DFT results

tetragonal YC2 [I4/mmm], (001) surface, 6.1 Å film | DFT-HSE06 (remark: doubtful: it includes the strain energy of another functional's geometry) | surface energy γ 1.07 J m⁻²